Calculated properties

orthorhombic Sb2S3, under +0.75% shear between [001] and [010]; LDA; calculated smallest direct gap 1.289 eV; vs experimental value: unstrained Sb2S3 (Pnma): smallest direct gap 1.72 eV (single crystal, direct, optical absorption)
monoclinic BaAl2ZrO6 [P21/c], pressure: 10 GPa; r2SCAN; lattice constant a 5.347 Å; lattice constant b 5.091 Å; lattice constant c 10.39 Å; density 4.934 g/cm³; mean distance to the nearest neighbour 1.845 Å; shortest distance from Zr to its first shell of neighbours 1.986 Å
monoclinic TaAs2 [C2/m], uniaxial strain ∥ [010]: -1.5%; r2SCAN; longest distance from Ta to its first shell of neighbours 3.371 Å; mean transverse strain 0.294 %
tetragonal BeMn3Te4 [P-4m2], uniaxial strain ∥ [110]: +0.75%; r2SCAN; net magnetic moment 0.00 μB/atom